InAs:Sc (F-43m, N_Sc = 5.6×10²⁰ cm⁻³, 3.12% of In sites), periodically arranged neutral impurities, cell dimensions from r2SCAN+rVV10 for the undoped crystal, no spin-orbit interaction | HSE06 on r2SCAN geometries (remark: not checked against measurements) | cell volume times rms matrix element of the dopant potential between conduction states separated by 0.90 Å⁻¹ and lying 1.27 eV from the band edge: 110 eV Å³
Cl-doped wurtzite CdSe (P6₃mc) with 6.25% of the Se sites replaced by Cl (1.1×10²¹ cm⁻³), periodically arranged neutral impurities, cell dimensions from r2SCAN+rVV10 for the undoped crystal, no spin-orbit interaction | DFT (r2SCAN) (remark: not checked against measurements) | cell volume times rms matrix element of the dopant potential between conduction states separated by 0.45 Å⁻¹ and lying 0.98 eV from the band edge: 54 eV Å³
cubic SrTiO3 (Pm-3m) with Y at 12.5% of the Sr positions and a dopant density of 2.1 × 10²¹ /cm³, neutral dopants in a periodic supercell, undoped r2SCAN lattice parameters, without SOC | HSE06 on r2SCAN geometries (remark: not checked against measurements; forms that distort the whole host were lower) | cell volume times rms matrix element of the dopant potential between conduction states separated by 0.80 Å⁻¹ and lying 0.09 eV from the band edge: 7 eV Å³
orthorhombic MgZnO2 (Pmc2₁) doped with Al at 3.12% of the Mg sites, i.e. 6.6×10²⁰ Al per cm³, ordered alloy, periodic dopants in charge state q = 0, undoped lattice parameters from r2SCAN, w/o SOC | TASK on r2SCAN geometries (remark: not checked against measurements) | cell volume times rms matrix element of the dopant potential between conduction states separated by 0.56 Å⁻¹ and lying 0.78 eV from the band edge: 70 eV Å³
ZnO (P63mc) with Mn on 1.39% of the Zn sites (5.9×10²⁰ cm⁻³), periodic array of neutral dopants, at the undoped r2SCAN lattice, no spin-orbit coupling | DFT (r2SCAN) (remark: not checked against measurements) | cell volume times rms matrix element of the dopant potential between conduction states separated by 0.40 Å⁻¹ and lying 0.54 eV from the band edge: 25 eV Å³
InP (F-43m) with Y on 6.25% of the In sites (1.2×10²¹ cm⁻³), periodic array of neutral dopants, at the undoped r2SCAN+rVV10 lattice, no spin-orbit coupling | HSE06 on r2SCAN geometries (remark: not checked against measurements) | cell volume times rms matrix element of the dopant potential between conduction states separated by 1.07 Å⁻¹ and lying 0.81 eV from the band edge: 81 eV Å³
ZnTe (space group F-43m) doped with Br to 1.1×10²¹ cm⁻³ (6.25% substitution of Te), periodically arranged neutral impurities, cell dimensions from r2SCAN+rVV10 for the undoped crystal, no spin-orbit interaction | HSE06 on r2SCAN geometries (remark: not checked against measurements) | cell volume times rms matrix element of the dopant potential between conduction states separated by 1.03 Å⁻¹ and lying 0.39 eV from the band edge: 97 eV Å³
Zn2SnO4 (P4122) doped to 1.5×10²¹ cm⁻³ with Ga on the Zn sublattice (6.25% of sites), periodic supercell, dopant charge state q = 0, site next to 6 O, undoped r2SCAN cell parameters, site point group 2, SOC not included | DFT (r2SCAN) (remark: not checked against measurements; another form is close in energy, and other methods may prefer it) | cell volume times rms matrix element of the dopant potential between conduction states separated by 0.81 Å⁻¹ and lying 1.69 eV from the band edge: 19 eV Å³
cubic ZnS (F-43m) with Cl/(Cl+S) = 3.12% (8.0×10²⁰ cm⁻³), neutral dopants in a periodic supercell, undoped r2SCAN lattice parameters, without SOC | HSE06 on r2SCAN geometries (remark: not checked against measurements) | cell volume times rms matrix element of the dopant potential between conduction states separated by 0.58 Å⁻¹ and lying 1.17 eV from the band edge: 47 eV Å³
In2O3 in the Ia-3 structure with 3.12% substitution of In by Mo (9.5×10²⁰ cm⁻³), periodic supercell, dopant charge state q = 0, site next to 6 O, undoped r2SCAN cell parameters, site point group -3, SOC not included | DFT (r2SCAN) (remark: not checked against measurements; another form is close in energy, and other methods may prefer it; dopant states pin the Fermi level, so the carrier count is an estimate) | cell volume times rms matrix element of the dopant potential between conduction states separated by 0.62 Å⁻¹ and lying 1.21 eV from the band edge: 58 eV Å³
orthorhombic MgZnO2 (Pmc2₁) doped with Sb at 3.12% of the Mg sites, i.e. 6.6×10²⁰ Sb per cm³, ordered alloy, periodic dopants in charge state q = 0, undoped lattice parameters from r2SCAN, w/o SOC | DFT (r2SCAN) (remark: not checked against measurements) | cell volume times rms matrix element of the dopant potential between conduction states separated by 0.56 Å⁻¹ and lying 0.78 eV from the band edge: 230 eV Å³
oxygen-doped P6₃mc InN with 2.78% substitution on the nitrogen sublattice (8.9×10²⁰ dopant atoms/cm³), neutral dopants in a periodic supercell, undoped r2SCAN lattice parameters, without SOC | TASK on r2SCAN geometries (remark: not checked against measurements) | cell volume times rms matrix element of the dopant potential between conduction states separated by 0.55 Å⁻¹ and lying 1.44 eV from the band edge: 37 eV Å³
GaAs (F-43m) with Hf on 6.25% of the Ga sites (1.4×10²¹ cm⁻³), periodic array of neutral dopants, at the undoped r2SCAN lattice, no spin-orbit coupling | TASK on r2SCAN geometries (remark: not checked against measurements) | cell volume times rms matrix element of the dopant potential between conduction states separated by 1.11 Å⁻¹ and lying 0.41 eV from the band edge: 71 eV Å³
GaAs:P (F-43m, N_P = 3.4×10²⁰ cm⁻³, 1.56% of As sites), neutral dopants in a periodic supercell, undoped r2SCAN lattice parameters, without SOC | LAK on r2SCAN geometries (remark: not checked against measurements) | cell volume times rms matrix element of the dopant potential between conduction states separated by 0.96 Å⁻¹ and lying 0.43 eV from the band edge: 12 eV Å³
heavily scandium-doped GaN (P63mc, 6.25% of the gallium replaced, 2.7×10²¹ dopant atoms/cm³), neutral dopants in a periodic supercell, undoped r2SCAN lattice parameters, without SOC | DFT (r2SCAN) (remark: not checked against measurements) | cell volume times rms matrix element of the dopant potential between conduction states separated by 0.61 Å⁻¹ and lying 1.21 eV from the band edge: 11 eV Å³
lutetium-doped P6₃mc ZnO with 1.39% substitution on the zinc sublattice (5.9×10²⁰ dopant atoms/cm³), neutral dopants in a periodic supercell, undoped r2SCAN lattice parameters, without SOC | TASK on r2SCAN geometries (remark: not checked against measurements) | cell volume times rms matrix element of the dopant potential between conduction states separated by 0.40 Å⁻¹ and lying 0.54 eV from the band edge: 45 eV Å³
BP:Sn (F-43m, N_Sn = 6.7×10²⁰ cm⁻³, 1.56% of B sites), neutral dopants in a periodic supercell, undoped r2SCAN lattice parameters, without SOC | TASK on r2SCAN geometries (remark: not checked against measurements) | cell volume times rms matrix element of the dopant potential between conduction states separated by 0.69 Å⁻¹ and lying 0.04 eV from the band edge: 3 eV Å³
Zn2SnO4 (P4122) with Ti on 12.5% of the Sn sites (1.5×10²¹ cm⁻³), periodic array of neutral dopants, at the undoped r2SCAN lattice, no spin-orbit coupling | TASK on r2SCAN geometries (remark: not checked against measurements) | cell volume times rms matrix element of the dopant potential between conduction states separated by 0.81 Å⁻¹ and lying 1.69 eV from the band edge: 59 eV Å³
InAs (space group F-43m) doped with N to 1.1×10²¹ cm⁻³ (6.25% substitution of As), periodically arranged neutral impurities, cell dimensions from r2SCAN+rVV10 for the undoped crystal, no spin-orbit interaction | LAK on r2SCAN geometries (remark: not checked against measurements) | cell volume times rms matrix element of the dopant potential between conduction states separated by 1.03 Å⁻¹ and lying 1.19 eV from the band edge: 130 eV Å³
Ga_Mg-doped MgZnO2 (Pmc21) at 12.5% site fraction, 2.6×10²¹ Ga/cm³, ordered alloy, periodic dopants in charge state q = 0, undoped lattice parameters from r2SCAN, w/o SOC | TASK on r2SCAN geometries (remark: not checked against measurements) | cell volume times rms matrix element of the dopant potential between conduction states separated by 0.96 Å⁻¹ and lying 1.88 eV from the band edge: 73 eV Å³
2H-phase MoS2 (P63/mmc) with 1% F-for-S substitution (dopant concentration 3.7×10²⁰ cm⁻³), bulk layered material, dopants in the neutral charge state, periodically repeated, pristine-host r2SCAN+rVV10 cell, Cs (m) point symmetry at the dopant site, without SOC | r2SCAN on r2SCAN+rVV10 geometries (remark: not checked against measurements; another form is close in energy, and other methods may prefer it) | cell volume times rms matrix element of the dopant potential between conduction states separated by 0.79 Å⁻¹ and lying 0.01 eV from the band edge: 57 eV Å³
Hf_Mg-doped MgZnO2 (Pmc21) at 6.25% site fraction, 1.3×10²¹ Hf/cm³, ordered alloy, periodic dopants in charge state q = 0, undoped lattice parameters from r2SCAN, w/o SOC | DFT (r2SCAN) (remark: not checked against measurements) | cell volume times rms matrix element of the dopant potential between conduction states separated by 0.74 Å⁻¹ and lying 1.26 eV from the band edge: 57 eV Å³
cubic BN (F-43m) with S on 3.12% of the N sites (2.7×10²¹ cm⁻³), periodic array of neutral dopants, at the undoped r2SCAN lattice, no spin-orbit coupling | TASK on r2SCAN geometries (remark: not checked against measurements) | cell volume times rms matrix element of the dopant potential between conduction states separated by 1.74 Å⁻¹ and lying 0.00 eV from the band edge: 9 eV Å³
Zn2SnO4 (P4122) doped to 1.5×10²¹ cm⁻³ with Mo on the Zn sublattice (6.25% of sites), periodic supercell, dopant charge state q = 0, site next to 6 O, undoped r2SCAN cell parameters, SOC not included | LAK on r2SCAN geometries (remark: not checked against measurements) | cell volume times rms matrix element of the dopant potential between conduction states separated by 0.81 Å⁻¹ and lying 1.69 eV from the band edge: 10 eV Å³
anatase-phase TiO2 (space group I41/amd) with 1.56% of the Ti atoms replaced by Ce (4.6×10²⁰ cm⁻³), neutral dopants in a periodic supercell, undoped r2SCAN lattice parameters, without SOC | DFT (r2SCAN) (remark: not checked against measurements) | cell volume times rms matrix element of the dopant potential between conduction states separated by 0.66 Å⁻¹ and lying 0.12 eV from the band edge: 67 eV Å³
GaN (P63mc) with Zr on 6.25% of the Ga sites (2.7×10²¹ cm⁻³), periodic array of neutral dopants, at the undoped r2SCAN lattice, no spin-orbit coupling | DFT (r2SCAN) (remark: not checked against measurements; dopant states pin the Fermi level, so the carrier count is an estimate) | cell volume times rms matrix element of the dopant potential between conduction states separated by 0.61 Å⁻¹ and lying 1.21 eV from the band edge: 26 eV Å³
InAlP2(P-4m2):Te_P 3.12%, 6.8×10²⁰ cm⁻³, ordered alloy, periodic dopants in charge state q = 0, undoped lattice parameters from r2SCAN, w/o SOC | LAK on r2SCAN geometries (remark: not checked against measurements) | cell volume times rms matrix element of the dopant potential between conduction states separated by 1.11 Å⁻¹ and lying 0.14 eV from the band edge: 89 eV Å³
cubic BN (F-43m) with S at 6.25% of the N positions and a dopant density of 5.3 × 10²¹ /cm³, neutral dopants in a periodic supercell, undoped r2SCAN lattice parameters, without SOC | TASK on r2SCAN geometries (remark: not checked against measurements) | cell volume times rms matrix element of the dopant potential between conduction states separated by 1.74 Å⁻¹ and lying 0.00 eV from the band edge: 13 eV Å³
InGaZnO4:B (R3m) at a doping concentration of 7.7×10²⁰ cm⁻³ (6.25% of Ga replaced), Ga and Zn on separate crystal planes, periodically arranged neutral dopants, cell fixed to the undoped r2SCAN one, site point group m, spin-orbit interaction omitted | TASK on r2SCAN geometries (remark: not checked against measurements) | cell volume times rms matrix element of the dopant potential between conduction states separated by 0.60 Å⁻¹ and lying 1.09 eV from the band edge: 20 eV Å³
orthorhombic MgZnO2 (Pmc2₁) doped with In at 3.12% of the Zn sites, i.e. 6.6×10²⁰ In per cm³, ordered alloy, periodic dopants in charge state q = 0, undoped lattice parameters from r2SCAN, w/o SOC | LAK on r2SCAN geometries (remark: not checked against measurements) | cell volume times rms matrix element of the dopant potential between conduction states separated by 0.56 Å⁻¹ and lying 0.78 eV from the band edge: 220 eV Å³